La5 Sn11 [Immm, No. 71]; r2SCAN; ⟨V_Bader⟩(La): 24.1 Å³; ⟨V_Bader⟩(Sn): 32.0 Å³
Ni5 Y2 Zn5 [Pmmm, No. 47]; r2SCAN; formation energy: -0.40 eV per atom
Tl2Pb3ZrSe6 [C2/m]; r²SCAN+rVV10; per-atom electron population of the occupied Zr(4d) states: 2.6; per-atom electron population of the occupied Se(4p) states: 4.6; band center ε_4p − E_VBM of occupied Se states: -2.68 eV
Ce1 Li3 S3 [R-3, No. 148]; r2SCAN; per-atom electron population of the occupied Ce(5d) states: 1.8; per-atom electron population of the occupied Ce(4f) states: 1.2; band center ε_4f − E_VBM of occupied Ce states: -0.35 eV; per-atom electron population of the occupied S(3p) states: 5.0; band center ε_3p − E_VBM of occupied S states: -3.21 eV
Sc3Ni7Zn2 [R-3m]; r2SCAN; average net Bader charge per Sc atom: 1.56 e; average net Bader charge per Ni atom: -0.63 e; average net Bader charge per Zn atom: -0.13 e
Co2 Pd1 Ti1 [P4/mmm, No. 123]; r2SCAN; volume: 12.8 A^3/atom
Al2 Mo1 Sc1 [Immm, No. 71]; r2SCAN; per-atom electron population of the occupied Sc(3d) states: 1.9; occupied Sc 3d band center relative to the Fermi level: -2.27 eV; per-atom electron population of the occupied Mo(4d) states: 5.6; occupied Mo 4d band center relative to the Fermi level: -1.96 eV; per-atom electron population of the occupied Al(3p) states: 2.2; occupied Al 3p band center relative to the Fermi level: -3.30 eV
Al1 Ir1 Y1 [Pnma, No. 62]; r2SCAN; unscreened plasma energy of the conduction electrons: 3.53 eV; unscreened plasma energy (minimum over polarisation directions): 2.08 eV; energy of the lowest-lying plasmon: 15.35 eV; plasmonic quality factor −ε_1/ε_2 at 633 nm: 0.11; solar energy absorption of an opaque layer: 42 %; T_vis of a 10 nm film: 27 %
Cu1 Ir1 Mg2 [P4/mmm, No. 123]; r2SCAN (remark: elastically unstable); elastic tensor component C11: 218 GPa; elastic tensor component C12: 34.5 GPa; elastic tensor component C13: 90.3 GPa; elastic tensor component C33: 185 GPa; elastic tensor component C44: 88.5 GPa; elastic tensor component C66: -2.7 GPa
BiCu2O2(PO4) [Pnma]; r²SCAN shifted to the HSE06 gap; index of refraction along a at a wavelength of 589 nm: 1.97; n (E ∥ b, λ = 589 nm): 2.16; refractive index for 589 nm light polarised parallel to the c-axis: 2.09
Cl6 Mn1 Rb1 Sb1 [P312, No. 149]; HSE06; computed minimum direct band gap: 4.34 eV; computed fundamental gap including spin–orbit effects: 4.02 eV
Au1 Pd3 Sb6 Te2 [R-3, No. 148]; r2SCAN; elastic tensor component C11: 132 GPa; elastic tensor component C12: 59.8 GPa; elastic tensor component C13: 71.7 GPa; elastic tensor component C33: 122 GPa; elastic tensor component C44: 45.3 GPa; elastic tensor component C14: 9.6 GPa
NaTlPuBr6 [P-31c]; r²SCAN+rVV10; electron effective mass for density of states calculations: 13 mₑ; effective density of states for electrons at T = 300 K: 1.2e+21 per cm³; energy of the next same-spin conduction band above the lowest conduction band: 0.00 eV; exchange splitting between the conduction band minima of the two spin channels: 1.19 eV; hole effective mass: 1.0 mₑ; hole density-of-states effective mass: 0.64 mₑ
Cu2 Eu1 F8 Pb1 [I422, No. 97]; HSE06; computed band-gap energy: 0.00 eV
Nb2 Pt1 Zn3 [P63/mmc, No. 194]; r2SCAN; unscreened plasma energy of the conduction electrons: 3.28 eV; unscreened plasma energy (minimum over polarisation directions): 3.09 eV; energy of the lowest-lying plasmon: 17.44 eV; plasmonic quality factor −ε_1/ε_2 at 633 nm: 0.14; solar energy absorption of an opaque layer: 39 %; T_vis of a 10 nm film: 23 %
Al1 Ru2 Sc1 [Imm2, No. 44]; r2SCAN; magnitude of C_Q(Al): 4.56 MHz; highest Al NQR frequency: 1.36 MHz
Au1 Pd1 Pt1 Sc1 [I-4m2, No. 119]; r2SCAN; (ρλ)_max (worst transport axis): 22.1 ×10⁻¹⁶ Ω m²
C17H12BrClN2O [P-1]; r²SCAN+rVV10; computed band-gap energy: 2.70 eV
C13H19ClO4 [P21, No. 4]; r²SCAN+rVV10; E above hull: 201 meV atom⁻¹; atomization energy per atom: 4.53 eV per atom; mass per unit volume: 1.42 g/cm³
As1 Pd6 Zn5 [Immm, No. 71]; r2SCAN; principal EFG component V_zz at the As site: 1.97 ×10²¹ V/m²; (V_xx − V_yy)/V_zz at the As site: 0.72; magnitude of C_Q(As): 14.8 MHz; highest As NQR frequency: 8.01 MHz
CsAgCl2 [Cmcm]; r²SCAN+rVV10 shifted to the HSE06 gap; index of refraction along a at a wavelength of 589 nm: 1.81; n (E ∥ b, λ = 589 nm): 1.83; refractive index for 589 nm light polarised parallel to the c-axis: 1.82
As1 Co1 Rh1 [Pnma, No. 62]; r2SCAN; magnetic moment per atom: 0.28 μB/atom
potassium pentafluorotellurate(IV) [Pbcm, No. 57]; r²SCAN shifted to the HSE06 gap; direct absorption onset at α = 1 μm⁻¹: 7.18 eV; computed onset–gap separation (E_onset − E_gap): 0.30 eV; direct absorption onset at α = 10 μm⁻¹: 7.26 eV; linear absorption coefficient (direct transitions, 589 nm): 0.00 per μm; ideal solar conversion efficiency of a 0.5 micron thick PV cell without phonon-assisted absorption: 0.0 %
C13H16N2O2 [Cc]; r²SCAN+rVV10; E above hull: 169 meV atom⁻¹; atomization energy per atom: 4.81 eV per atom; mass per unit volume: 1.35 g/cm³